Computed values

[DFT (r2SCAN)] SrZn₂F₆ [P3̄1m, #162]: density ρ = 4.34 g/cm³, energy above the convex hull of competing phases = 12 meV atom⁻¹, cohesive energy per atom = 4.24 eV/atom
[r2SCAN+rVV10] RbCu₂VS₄ [Ama2, #40]: density ρ = 3.67 g/cm³, energy above the convex hull of competing phases = -20 meV atom⁻¹, cohesive energy per atom = 4.27 eV/atom